[r2SCAN+D3(BJ)] C12H14N4O6Zn (P-1, No. 2), at p = 1 GPa: longest Zn bond length in the first coordination shell = 2.107 Å, relative volume change = -5.881 %
[MS0] MgBa2As2 (Ibam, No. 72): calculated Eg (direct) = 1.046 eV
[LAK] B13N2 (R-3m, No. 166): near-Fermi-level density of states (DOS, window half-width ≈ 0.4 eV) = 0.173 states/eV per atom
[PET-OMAD-S (machine-learned potential)] ZnCu2SiSSe3 (Cc, No. 9): E_form = -0.43 eV per atom
[SevenNet-0 (machine-learned potential)] Ba2Cu2Cd2O5 (C2/m) (remark: without LO-TO splitting): highest-frequency Γ mode without LO–TO splitting = 459 cm⁻¹
[mBEEF] Al3BNP3 (Cm, No. 8), biaxially strained by -1% in the (010) plane: median energy of optical excitations = 5.585 eV
[rVV10] Se (P42/mnm, No. 136): calculated band gap = 0.00 eV [observed: Se (hexagonal (grey, metallic), P3121): band gap = 1.79 eV (300 K)]
[DFT (PBEsol)] fluorite-type LaH2 (Fm-3m, No. 225): near-Fermi-level density of states (DOS, window half-width ≈ 0.2 eV) = 0.315 states/eV per atom, ⟨vF⟩ = 5.114 10⁵ m/s, GH = 32.94 GPa, Young's modulus (Voigt–Reuss–Hill average) = 84.92 GPa, C11 = 92.20 GPa, C12 = 54.39 GPa
[r2SCAN-L] Au3AgNb6 (Amm2, No. 38) (remark: doubtful: it includes the strain energy of another functional's geometry): E_form = -0.08 eV per atom
[PET-MAD-S 1.6 (machine-learned potential)] Zn3La4 (R-3, No. 148): GH = 10.67 GPa, Young's modulus (Voigt–Reuss–Hill average) = 29.31 GPa, C11 = 57.95 GPa, C12 = 33.91 GPa, C13 = 28.64 GPa, C33 = 52.04 GPa
[rVV10] C14H12N2Se4 (P-1, No. 2), at p = 2 GPa: calculated Eg (direct) = 0.424 eV
[MACE-MPA-0 (machine-learned potential)] ScO2 (I41/amd): cell volume per atom = 14.4 Å3/atom
[BEEF-vdW] Cu3AgCo (R3m, No. 160), biaxially strained by -2% in the (0001) plane: near-Fermi-level density of states (DOS, window half-width ≈ 0.2 eV) = 0.534 states/eV per atom, spin polarization near the Fermi level = -45.15 %, maximum local spin moment = 1.712 Bohr magnetons, energy difference ΔE with respect to the unstrained lattice = 9.618 meV atom⁻¹, mean biaxial stress (tension positive) = -5.915 GPa
[PET-OMat-S (machine-learned potential)] ordered AuAl0.5In0.5O2 (R-3m, No. 166): cell volume per atom = 13.3 Å3/atom
[DFT (r2SCAN)] Sr3Sb2O8 (R-3m, No. 166), (0001) biaxial strain, ε∥ = +2%, ε⊥ = 0: hole effective mass (harmonic mean over directions) = 2.976 m_e, energy difference ΔE with respect to the unstrained lattice = 5.439 meV atom⁻¹, mean biaxial stress (tension positive) = 2.940 GPa
[LDA+U] AuCuBa4As2 (P4/mmm, No. 123) (remark: doubtful: the gap is so narrow that the bands may be inverted): electron effective mass m* = 0.11 m_e